DFT results

Calculations on Ta4Rh4Ga2BiSb in I-4 with DFT-PBEsol yield a mh* (harmonic average over directions) of 0.569 m₀, a Hill shear modulus of 69.54 GPa, an E_VRH of 184.9 GPa, a C11 of 257.9 GPa and a C12 of 143.0 GPa.